Computed values

Au3 Br1 Cl2 Te6 (P1, triclinic); HSE06+D3(BJ) (remark: doubtful: it includes the strain energy of another functional's geometry); ΔH_mix relative to AuTe2Cl (Cm) and AuTe2Br (Cm): 1.823 meV atom⁻¹
Al1 Mo1 O6 Sr2 (Fm-3m, cubic), Nb_{Mo}, sublattice concentration 1/4; PBEsol+DMFT; largest local d moment surviving at long times in the paramagnet: 0.737 μ_B; largest equal-time local magnetic moment of any d shell: 1.662 μ_B
B6 Hf1 Sc2(10-10) slab (P6/mmm, hexagonal), 9.4 Å slab; PBEsol; surface energy: 3.35 J m⁻²
H1 Lu1 Te1(11-20) slab (P-6m2, hexagonal), 9.6 Å slab; SCAN+rVV10; computed minimum direct band gap: 1.669 eV
Al3 B1 N1 P3(010) slab (Cm, monoclinic), 7.0 Å slab; r²SCAN+D4; conduction band minimum below the vacuum level: 4.08 eV
Pt2 Rh1 Zn1(11-20) slab (R-3m, rhombohedral), 9.6 Å slab; PBEsol; surface energy: 2.15 J m⁻²
B4 Nb3(010) slab (Immm, orthorhombic), 6.6 Å slab; PBEsol; WF: 4.44 eV [measured: B4 Nb3 (Immm): work function 3.89 eV (298 K)]
Hf4Fe2PdPtSb4 (I-4); HSE06; Hill-averaged shear modulus GH: 77.88 GPa; Young's modulus (Voigt–Reuss–Hill average): 199.8 GPa; ΔH_mix relative to Hf2FePtSb2 (I-42d) and Hf2FePdSb2 (I-42d): 0.342 meV atom⁻¹; isotropic Poisson ratio (VRH): 0.283; longitudinal sound speed in the polycrystalline material: 4.750 km s⁻¹; transverse acoustic velocity vT in polycrystalline form: 2.614 km s⁻¹
Al9 Mo1 Pt1 W1 (P312, trigonal); HSE06; density of electronic states g(E) within roughly 0.4 eV on either side of the Fermi level: 0.369 states/eV per atom
Eu1 Fe4 Sb12 (Im-3, cubic), Mn_{Fe}, sublattice concentration 1/8; PBEsol (remark: not the ground state; doubtful: the cells may be in different spin or electronic states, so their differences needn't come from the stated change); density of electronic states g(E) within roughly 0.4 eV on either side of the Fermi level: 0.923 states/eV per atom; spin polarization P close to the Fermi level: 31.33 %; total spin magnetic moment of the cell: 15.01 μ_B
Cs2PdH2 (Pnnm), (001) surface, 16.3 Å film; r²SCAN+SOC (remark: doubtful: it includes the strain energy of another functional's geometry); surface energy: 0.20 J m⁻²
Li2AgBiCl6 (R3), Ti substituting for Bi, 1 in 4; r²SCAN+rVV10 (remark: doubtful: the run may have ended in a false, metastable or unconverged electronic or spin state); computed largest energy gap near the Fermi level: 1.734 eV; computed energy separation between the highest filled and lowest empty states: 0.000 eV